{"compound": "bare Mo(110)", "system": "ordered monolayer of the amine C6H7N (R-NH2 → RNH2*, R = phenyl), 3.58 molecules per nm², 1 per cell", "method": "rev-vdW-DF2", "remark": "this kind of calculation missed its lab check", "z_max(molecules) − z_max(uncoated surface), excluding H atoms [angstrom]": 4.1}
{"compound": "bare anatase TiO2(101) slab", "system": "ordered monolayer of the thiol C10H5F17S (R-SH → RS* + H*, R = 1H,1H,2H,2H-perfluorodecyl, H* on a surface anion), 3.45 molecules per square nanometre, with 2 in the computational cell", "method": "rev-vdW-DF2", "remark": "this kind of calculation missed its lab check; protons moved, so the layer isn't quite the equation's product", "z_max(molecules) − z_max(uncoated surface), excluding H atoms [angstrom]": 13.8}
{"compound": "bare Cu2O(111)", "system": "ordered monolayer of the carboxylic acid C3H6O2 (R-COOH → RCOO* + H*, R = ethyl, H* on a surface anion), 3.23 molecules per nm², 1 per cell", "method": "rev-vdW-DF2", "remark": "this kind of calculation missed its lab check; a non-stoichiometric surface may be more stable; protons moved, so the layer isn't quite the equation's product; includes a rearrangement of the surface", "z_max(molecules) − z_max(uncoated surface), excluding H atoms [angstrom]": 3.6}
{"compound": "bare α-Al2O3(0001)", "system": "ordered monolayer of the carboxylic acid C3H6O2 (R-COOH → RCOO* + H*, R = ethyl, H* on a surface anion), 2.56 molecules per nm², 1 per cell", "method": "rev-vdW-DF2", "remark": "this kind of calculation missed its lab check", "z_max(molecules) − z_max(uncoated surface), excluding H atoms [angstrom]": 4.9}